Task: estimate the HSE06 on r²SCAN+rVV10 geometries result for orthorhombic Pca2_1 Hf0.5Zr0.5O2 with Y and Ti on 6.25% and 3.12% of the cation sites and compensating V_O on 1.56% of the O sites (stress-free, one quasi-random Zr15Hf14Y2TiO63 cell, uniform polarization reversal through the tetragonal structure) (remark: not checked against measurements).
Answer: energy barrier for polarization reversal 34.3 meV per formula unit

Q: What does rev-vdW-DF2 give for AlH(CH3)I adsorbate on the aluminum-terminated (001) face of θ-CuAl2 (remark: this method missed its lab check on binding energies)?
A: The adsorption Gibbs free energy ΔG_ads(T, p) at T = 200 °C and p = 10 Pa, harmonic approximation is -0.52 eV, the adsorption Gibbs free energy ΔG_ads(T, p) at T = 300 °C and p = 10 Pa, harmonic approximation is -0.25 eV and the adsorption Gibbs free energy ΔG_ads(T, p) at T = 400 °C and p = 10 Pa, harmonic approximation is 0.01 eV.

Task: estimate the optB88-vdW//rev-vdW-DF2 result for the conversion of Ru(CH3CH(CH2)CH3)Cl(CO)3* + H* to RuCl(CO)3* + CH3CH(CH3)CH3* over the Al-terminated (100) surface of RuAl (remark: the same calculation in rev-vdW-DF2 missed its lab check).
Answer: activation barrier from reactants adsorbed at infinite separation 1.59 eV

Q: What does r²SCAN+rVV10 give for the reaction F(g) → F(surface) on Ir(111) slab, initially bare, with F surface coverage of 23.6 atoms per square nanometre (0.76 nm² cell) (remark: this method missed its lab check; a rebuilt layer, which a real surface needn't reach)?
A: The integral reaction energy at this coverage, averaged from zero coverage is -3.17 eV.

Task: estimate the HSE06 on r²SCAN geometries result for an O atom (bonded to 3 Zn; 2.81 Å from the defect) at an O vacancy (charge +2; the missing O was bonded to 4 Zn; nearest metals Zn at 2.1 Å, Zn at 2.5 Å, Zn at 2.6 Å, Zn at 2.7 Å and Zn at 3.7 Å) in indium zinc oxide (amorphous, 1 In per 5 Zn) (remark: such values missed their lab check; a learned potential made the glass; includes a lasting rearrangement of the glass).
Answer: ¹⁷O quadrupolar coupling constant C_Q 2.60 MHz

Task: estimate the HSE06 on r²SCAN+rVV10 geometries result for GeO2 (rutile) (stress-free, space group P42/mnm) (remark: not checked against measurements).
Answer: calculated bandgap energy 3.8 eV

Q: What does HISS give for interstitial H near the interface of Hf0.5Zr0.5O2/SiO2 on Si(001) (2.8 Å into the amorphous SiO2 from interface 3, the second interface of SiO2 with Hf0.5Zr0.5O2, bonded to 1 O at charge +1, bonded to 1 Si at charge -1, Fermi level at the VBM of Si, against H2 molecules) (remark: one site in one model; includes a wider rearrangement of the stack; not checked against measurements)?
A: The ΔEf, charge state -1 is 1.58 eV.

Task: estimate the RPBE result for wolfram (space group #229) (in compression along [111], other stresses relaxed).
Answer: true stress in compression at 0.8% strain 3.01 GPa, true stress in compression at 2% strain 7.95 GPa, true stress in compression at 4% strain 17.7 GPa, true stress in compression at 6% strain 29.6 GPa, true stress in compression at 8% strain 43.9 GPa and true stress in compression at 10% strain 60.8 GPa